Q: What does PBEsol give for wz-GaN:Zn,Hf with 8.33% Zn and 8.33% Hf as percentages of all cation sites ((0001) thin film, in-plane biaxial strain -2%, one Ga$_{40}$Zn$_{4}$Hf$_{4}$N$_{48}$ quasirandom supercell, homogeneous ferroelectric switching along the path through the planar h-BN-like configuration) (remark: not checked against measurements)?
A: The energy barrier for polarization reversal is 529.1 meV per formula unit, the total energy change on polarization reversal with the dopant configuration frozen is 2.2 meV per formula unit and the ferroelectric polarization P$_{s}$ along c, half of the total reversal 2P_s is 136.5 μC/cm².

Q: What does r2SCAN+rVV10 give for polar orthorhombic (Pca21) Hf0.25Zr0.75O2 with Ga on 12.5% of the cation sites and compensating vacancies on 3.12% of the O sites (stress-free, one quasi-random Zr21Hf7Ga4O62 cell, uniform polarization reversal with oxygen crossing the cation planes, through Pbcm) (remark: not checked against measurements; the polar phase is strongly distorted; includes an atom's hop to another site)?
A: The energy barrier for polarization reversal is 140.6 meV per formula unit, the total energy change on polarization reversal with the dopant configuration frozen is 18.8 meV per formula unit and the ferroelectric polarization P$_{s}$ along c, half of the total reversal 2P_s is 76.8 μC/cm².